Calculated properties

crystal, system, method, remark, total energy difference with respect to the Pca2_1 ferroelectric film [meV per formula unit]
"Ba-doped, O-deficient tetragonal ZrO2 (P42/nmc) with Ba on 3.12% of cation sites and compensating vacancies on 1.56% of O sites", "coherent with the (111) plane of the polar phase at -2% biaxial strain, in its own most stable orientation, one SQS supercell (Zr31BaO63)", r²SCAN+rVV10, "this method missed its lab check; the tetragonal cell is distorted, and is tetragonal only on average", -1.6
"Pca2₁ ZrO2 with 6.25% Sc on cation sites, compensated by vacancies on 1.56% of O sites", "coherent with the (001) plane of the polar phase at -3% biaxial strain, in its own most stable orientation, one SQS supercell (Zr30Sc2O63)", r2SCAN, not checked against measurements, -59.2
"Y-doped m-Hf0.5Zr0.5O2 (P21/c), 6.25 cat% Y, with 1.56% compensating O vacancies", "coherent with the (111) plane of the polar phase at +2% biaxial strain, in its own most stable orientation, one SQS supercell (Hf15Zr15Y2O63)", r2SCAN, not checked against measurements, -4.0
antipolar Pbca-ZrO2 with 3.12% of the host cations replaced by calcium and 1.56% of the oxygen sites left vacant to compensate, "coherent with the (001) plane of the polar phase at -2% biaxial strain, in its own most stable orientation, one SQS supercell (Zr31CaO63)", HSE06 on r²SCAN+rVV10 geometries, not checked against measurements, -33.7